{"formula": "HfTiSn₂C₄", "sg": "P3m1, no. 156", "xc": "MS0", "orientationally averaged effective hole mass (harmonic average) [m₀]": 0.479}
{"formula": "AlInGa₂As₃Sb", "sg": "Amm2, no. 38", "xc": "HSE", "orientationally averaged effective hole mass (harmonic average) [m₀]": 0.113}
{"formula": "InAl₄P₅", "sg": "R3m, no. 160", "xc": "GGA-PBEsol", "orientationally averaged effective hole mass (harmonic average) [m₀]": 0.361}
{"formula": "Mg₄SiGeO₈", "sg": "P3m1, no. 156", "xc": "LDA", "orientationally averaged effective hole mass (harmonic average) [m₀]": 3.663}
{"formula": "MgCdZn₂Te₂Se₂", "sg": "C2, no. 5", "xc": "GGA-PBEsol", "remark": "doubtful: the cell isn't fully relaxed", "orientationally averaged effective hole mass (harmonic average) [m₀]": 0.224}
{"formula": "In₅Al₂As₅P₂", "sg": "R3m, no. 160", "xc": "LDA", "remark": "doubtful: the gap is so narrow that the bands may be inverted", "orientationally averaged effective hole mass (harmonic average) [m₀]": 0.063}
{"formula": "KMgBiBr₆", "sg": "P312, no. 149", "xc": "r²SCAN", "remark": "doubtful", "orientationally averaged effective hole mass (harmonic average) [m₀]": 4.387}
{"formula": "RbNaZnSe₂", "sg": "I4̄m2, no. 119", "xc": "r²SCAN", "orientationally averaged effective hole mass (harmonic average) [m₀]": 1.152}
{"formula": "Na2LaBiTe4", "sg": "P2/m", "xc": "WC", "remark": "doubtful", "orientationally averaged effective hole mass (harmonic average) [m₀]": 0.404}
{"formula": "Sr2Hf3O8", "sg": "C2/m", "xc": "r²SCAN", "orientationally averaged effective hole mass (harmonic average) [m₀]": 2.610, "highest Γ-point phonon frequency of the simulation cell [cm^-1]": 662.2}
{"formula": "MgZn3W4O16", "sg": "P2", "xc": "r²SCAN", "remark": "doubtful", "orientationally averaged effective hole mass (harmonic average) [m₀]": 2.668}
{"formula": "HfThCl₈", "sg": "I4̄m2, no. 119", "xc": "TASK", "orientationally averaged effective hole mass (harmonic average) [m₀]": 1.235}
{"formula": "SnHfO3", "sg": "Pm-3m", "xc": "HSE", "orientationally averaged effective hole mass (harmonic average) [m₀]": 0.409}
{"formula": "Li₂Al₂TeSe₃", "sg": "C2, no. 5", "xc": "r²SCAN", "remark": "doubtful", "orientationally averaged effective hole mass (harmonic average) [m₀]": 0.618}
{"formula": "BaCaS₂O₈", "sg": "R3̄, no. 148", "xc": "r²SCAN", "orientationally averaged effective hole mass (harmonic average) [m₀]": 2.471}
{"formula": "Al₅P₂AsBi₂", "sg": "I4̄m2, no. 119", "xc": "revTPSS", "orientationally averaged effective hole mass (harmonic average) [m₀]": 0.361}